With HSE06, we obtain for Y2Pb (P4/nmm, No. 129) a volume of 29.8 Å^3/atom.
With r2SCAN, we obtain for LiMgCoPb (F-43m, No. 216) (remark: doubtful) a wavenumber of the lowest-lying optical phonon at the Brillouin zone centre (negative if imaginary) of -164.3 cm^-1.
Calculations on PtCu6Al (P-6m2, No. 187) with WC (remark: doubtful: it includes the strain energy of another functional's geometry) yield a heat of formation of -0.14 eV per atom.
With GLLB-SC, we obtain for MgSiO3 ilmenite (-4.5% uniaxial strain along [1-100]) an electron band mass of 0.45 m₀.